DFT results

Calculations on IrRh2Pt [P4/mmm, tetragonal] with r2SCAN-L yield a density of states within about 0.4 eV of the Fermi energy of 1.250 states/eV per atom. Calculations on the (001) surface of BaCuGa2 [Cmcm] (10.6 Å film) with r²SCAN yield a vacuum work function of 2.92 eV. With PBEsol, we obtain for a neutral Sc interstitial in ScPd5Si [P4/mmm, tetragonal] (simulation box of 28 atoms) a density of states within about 0.4 eV of the Fermi energy of 0.168 states/eV per atom. Calculations on an Ag3CuIn(100) slab [Pnma, orthorhombic] (t_film = 7.0 Å) with PBEsol yield a vacuum work function of 4.19 eV. Experimentally, MnCo2Sn (Fm-3m) has an ordered moment of 4 μB (L2_1, for Mn). With HSE03, we obtain for Heusler MnCo2Sn a density of states within about 0.4 eV of the Fermi energy of 0.573 states/eV per atom, a DOS spin polarization near E_F of -58.81 % and a maximum site-projected spin moment of 4.094 μB. With r2SCAN+SOC, we obtain for Cs2TaBrCl3I2 [Fmm2, orthorhombic] a formation energy per atom of -1.66 eV atom⁻¹. With vdW-DF-cx, we obtain for Sc6Te2Se [C2/m, monoclinic] a density of states within about 0.2 eV of the Fermi energy of 0.825 states/eV per atom. With TM, we obtain for the (001) surface of ZnO2 [Pa-3] (4.9 Å film) (remark: doubtful: it includes the strain energy of another functional's geometry) a surface energy per unit area of 0.85 J/m2. With DD-r2SCANH, we obtain for a neutral Se-on-Te antisite (next to 3 Cd and 1 Pb) in PbCd3SeTe3 [Pmm2, orthorhombic] (simulation box of 32 atoms) a calculated maximum gap around the Fermi energy of 2.095 eV and a calculated ε(lowest unoccupied) − ε(highest occupied) of 2.095 eV. Calculations on Bi substituting for Ga in Ga2Se2Te [I41md] (1 in 16) with HSE06 yield a lattice parameter along the a axis of 7.409 angstrom, a cell parameter along the c axis of 11.05 angstrom, a ⟨d⟩ from the doped site to its 4 NNs of 2.872 angstrom and a relative variation of the volume per atom of 2.748 %. Calculations on a Lu substitutional on Sc (site 1 of 3) in MgSc5 [P-6m2, hexagonal] (1 out of 20) with PET-OMat-S (machine-learned potential) yield a substitutional energy of 0.08 eV. With r²SCAN, we obtain for a Ti3VCo4(110) slab [P4/mmm, tetragonal] (t_film = 4.1 Å) (remark: doubtful) a vacuum work function of 4.19 eV. With PBEsol, we obtain for a (100)-oriented slab of HfNb2Si2 (roughly 10 angstroms thick, using the ordered phase's crystallographic axes, outermost niobium atoms replaced by tantalum) a density of states within about 0.2 eV of the Fermi energy of 0.694 states/eV per atom. With r²SCAN, we obtain for a neutral N interstitial in Ba4In2O [P21/m] (28-atom cell) a maximum change in position of a host atom of 0.343 angstrom. Calculations on InCr4NiSe8 [F-43m] with PBEsol+DMFT yield a largest persistent d-electron local moment in the paramagnet of 3.166 μB and a maximum instantaneous local moment of a d shell of 3.395 μB. With HSEsol, we obtain for a SrPdAl3(100) slab [I4mm, tetragonal] (t_film = 13.0 Å) (remark: doubtful) a density of states within about 0.2 eV of the Fermi energy of 0.407 states/eV per atom.